crystal; symmetry; functional; result
triclinic PdNa2Br5; P1, triclinic; r2SCAN+rVV10; energy of formation -1.03 eV/atom
monoclinic USr2Te3; C2/m, monoclinic; PBE; net moment 0.00 μB/atom
tetragonal NiBi2O6; P42/mnm, tetragonal; r2SCAN+U; "largest atomic moment 1.69 μB; magnetisation 0.00 T; lead of parallel spins over the best other order -12 meV per magnetic atom"
orthorhombic W2O3Cl4; Pnnm, orthorhombic; r2SCAN+rVV10; "density 5.14 g/cm³; energy above competing phases 26 meV/atom; cohesive energy 5.06 eV/atom; states at Fermi level 0.21 per eV per atom"